DFT results

formula, functional, remark, result
CaSb2O6(10-12) [P-31m] with a Ca4As2O(001) [I4/mmm] overlayer, r2SCAN+rVV10 with HSE06 band edges, -, valence offset (film less substrate) 3.92 eV; conduction offset (film less substrate) 0.98 eV
AlAs1−xPx (x = 0.625)/In0.3125Al0.6875As0.125P0.875 grown on GaP(001), HSE06 + SOC, -, electron barrier from the first layer into the second 0.098 eV; hole barrier from the first layer into the second -0.153 eV; computed first layer's gap 1.904 eV; computed second layer's gap 1.849 eV
AlGaN2(010) [Pmc21] [wurtzite (10-10)] with a SrO2(001) [I4/mmm] overlayer, r2SCAN+rVV10 with HSE06 band edges, -, valence offset (film less substrate) -0.85 eV; conduction offset (film less substrate) -0.53 eV
film of HoTl(111) [Pm-3m] on La2Si2O7(001) [P21/c], r2SCAN+rVV10, this method failed a lab check: work of separation, work of separation 2.01 J/m²
Co(0001) on CaF2(110) (fluorite structure), r2SCAN+rVV10, this method failed a lab check: a work of adhesion's change between two substrates, work of separation 0.53 J/m²; work of adhesion (at most twice the metal's surface energy) 0.53 J/m²; contact angle 142 degrees
Ta5Sb4/Si(100) interface, DFT-r2SCAN, -, interface energy 1.28 J/m²
amorphous Si0.6Al0.4O1.54N0.17 gate dielectric on 4H-SiC, dielectric-dependent PBE0, a learned potential made the glass, computed insulator gap 7.857 eV
amorphous Lu0.7Zr0.3O1.65 gate dielectric on 1L MoSe2, DFT-r2SCAN, a learned potential made the glass; this method failed its lab check, insulator density 8.096 g/cm³; insulator's optical permittivity 3.914
C2/m In2Ge2O7(110) on F-43m AlSb(110), r2SCAN+rVV10 with HSE06 band edges, -, valence offset (film less substrate) -3.29 eV; conduction offset (film less substrate) -0.97 eV
film of SrF2(111) [Fm-3m] on WS2(0001) [P63/mmc], r2SCAN+rVV10, -, work of separation 0.27 J/m²; shortest distance across 2.94 Å; interface dipole 0.19 eV
Al(111)/Si3N4(10−10) (β-silicon nitride type), r2SCAN+rVV10 with HSE06 band edges, -, electron barrier 2.60 eV
film of AlGaN2(100) [Pmc21] on WC(11-20) [P-6m2], r2SCAN+rVV10, an idealized interface; this method failed its lab check, inverse interface capacitance with frozen ions -0.2 m²/F; added equivalent oxide thickness with frozen ions -0.1 Å
NbZn3/ZnO(0001) interface, DFT-r2SCAN, -, interface energy 1.07 J/m²
Mo3Ga/Si(111) interface, DFT-r2SCAN, -, interface energy 0.85 J/m²
RuY electrode on amorphous Al2O3, DFT-r2SCAN, a learned potential made the glass, work function of the parted electrode 2.821 eV; unrelaxed work of separation 2.671 J/m²
CdxMg1−xS (x = 0.0625)/Al0.1875Ga0.8125P0.5Sb0.5 grown on Ge(110), HSE06 + SOC, this method failed a lab check: barrier for electrons, electron barrier from the first layer into the second -0.277 eV